Calculated properties

Formula; Symmetry; System; Method; Remark; Result
HfSiC2; R3m; -; PBEsol; doubtful; mean electron mass 0.43 electron masses
CaFCl; Pmmn; Se substituting for Cl, under +1.2% of biaxial strain in the (100) plane, 12.5% Se; PBE+D3; -; "net spin moment of the cell 1 μB; largest spin moment on one atom 0.710 μB"
Pb2Ti2P3F3; P2/m; -; optB88-vdW; -; density of states within about 0.4 eV of the Fermi level 0.487 states/eV per atom
CdZnSSe; P3m1; neutral Cd vacancy defect (next to 3 S and 1 Se), 32-atom supercell, referenced to the pure elements; PET-OMat-S (machine-learned potential); -; defect formation energy 3.07 eV